Simulation summary

Formula; Case; Functional; Remark; Stress along the loading direction at 27% strain [GPa]
Mo_Cu substitutional defect at the Σ5(210)[001] STGB in fcc Cu; 1 Mo atom per 0.14 nm² of GB, loaded normal to the GB at 0 K, lateral dimensions fixed, 30-site bicrystal, minimum width 3.6 Å, GB spacing 12 Å, strain relative to the clean bicrystal length, tension positive; r2SCAN meta-GGA; not fully relaxed; 14.6